First-principles data

Compound & Symmetry & Theory & Remark & E$_{f}$ [eV/atom] \\
\hline
rhombohedral Sr$_{2}$CuO$_{2}$Cl & R$\bar{3}$m & WC & doubtful: it includes the strain energy of another functional's geometry & -2.20 \\
monoclinic Co$_{2}$SbAsO$_{2}$ & P2$_{1}$ & DFT-r2SCAN & - & -0.59 \\